Calculated properties

At the TM level, OsO3 in P6/mmm shows an average DOS within approximately ±0.2 eV of the Fermi level of 0.480 states/eV per atom and a mean Fermi speed of 6.091 10⁵ m/s. According to rev-vdW-DF2, VPt2S4Te2 in C2/m has an average DOS within approximately ±0.2 eV of the Fermi level of 0.443 states/eV per atom and a largest on-site spin moment of 1.289 μ_B. According to r2SCAN, SrCaCo4O4 in #97 has an average DOS within approximately ±0.2 eV of the Fermi level of 0.522 states/eV per atom, a spin polarisation of the electronic states near the Fermi level of -92.63 % and a largest on-site spin moment of 1.859 μ_B. At the LDA+SOC level, ordered TiP0.5Sb0.5 in #194 (+2% uniaxial strain along [11-20]) shows an average DOS within approximately ±0.2 eV of the Fermi level of 0.349 states/eV per atom, a total energy per atom referenced to zero strain of 3.310 meV/atom and a uniaxial normal stress (compression negative) of 3.011 GPa.